Calculated properties

DFT-PBEsol predicts that ordered Hf0.5Ti0.5NbGe (space group Fmm2) has a cell volume per atom of 17 Å³ per atom. DFT-PBEsol gives Fe5Co6In (space group C2/m) a cell volume per atom of 12 Å³ per atom. PET-OMAD-S (machine-learned potential) predicts that In5N4P (space group R3m) has a cell volume per atom of 17 Å³ per atom. DFT-r2SCAN gives MgSc3Ru2Ir2Zn4 (space group Cm) a cell volume per atom of 16 Å³ per atom.